DFT results

crystal & case & theory & remark & result \\
\hline
α-cristobalite SiO2(101) with 4.9 Q3 silanols (single Si-OH) per nm² & reaction O-MoCl4* + MeOH → O-MoCl3(OMe)* + HCl (co-reactant's ligand exchange; following O-H* + MoCl5 → O-MoCl4* + HCl; the grafted Mo is bonded to one O of the surface), 1.63 nm² slab cell & HSE06-D3(BJ)//r2SCAN+rVV10 with a CCSD(T) cluster correction & not checked against measurements & adsorption energy before reaction (negative if bound) -1.13 eV; reaction energy (from the separated reactants to the separated products) 0.07 eV; reaction energy (from the separated reactants to the adsorbed products, before desorption) -0.36 eV; desorption energy of the gaseous product 0.43 eV \\
H-terminated Si(111) (one H per surface Si atom) & etch step (*Si)2Si(OH)2 + H2O(g) → (*Si)Si(OH)3 + *SiH (H2O breaking the Si-Si back bond; once the site has reacted with 1 H2O), periodic slab with a lateral area of 1.15 nm² & rev-vdW-DF2//r2SCAN+rVV10 & not checked against measurements & adsorption energy before reaction (negative if bound) -0.46 eV; reaction energy (from the separated reactants to the product) -0.61 eV; reaction energy (from the separated reactants to the product, at the best site found) -0.66 eV \\